[r2SCAN+D3(BJ)] PdSn2 (#225), neutral Pd-on-Sn antisite, 24-atom cell, Sn-rich: formation energy = 1.26 eV
[r2SCAN] LaPdAuSn2 (#2), neutral Pd-on-Au antisite, 30-atom cell, from the pure elements: formation energy = -0.41 eV